{"formula": "InTeBr", "sg": "P2₁/c", "xc": "r2SCAN+rVV10", "wavenumber of the lowest optical phonon at the Γ point [cm⁻¹]": 29, "highest Γ-point phonon frequency including LO–TO splitting [cm⁻¹]": 224}
{"formula": "K₃NaAu₂P₂", "sg": "P2₁/m", "xc": "r2SCAN+rVV10", "wavenumber of the lowest optical phonon at the Γ point [cm⁻¹]": 29, "highest Γ-point phonon frequency including LO–TO splitting [cm⁻¹]": 336}
{"formula": "KGe3P3", "sg": "Pmc21", "xc": "r2SCAN+rVV10", "wavenumber of the lowest optical phonon at the Γ point [cm⁻¹]": 43, "highest Γ-point phonon frequency including LO–TO splitting [cm⁻¹]": 401}
{"formula": "PbICl", "sg": "P4/nmm", "xc": "r2SCAN+rVV10", "wavenumber of the lowest optical phonon at the Γ point [cm⁻¹]": 13, "highest Γ-point phonon frequency including LO–TO splitting [cm⁻¹]": 221, "average frequency of the IR-active modes [cm⁻¹]": 18}